First-principles data

| formula | case | functional | remark | bond length O-Ga [Å] | bond length O-Si (to the adsorbate) [Å] |
|---|---|---|---|---|---|
| clean amorphous InGaZnO<sub>4</sub> surface | surface O atom (bonded to Ga, and to Si of the adsorbate; 0.3 Å below the adsorbate-free surface's top heavy atom) beside reacted SiHCl3 (split into Cl2HSi (on O and Zn) and Cl (on Ga)), surface coverage 0.86 nm⁻² | r²SCAN+rVV10 | one small patch, and a learned potential made the glass; other products may be lower | 1.81 | 1.59 |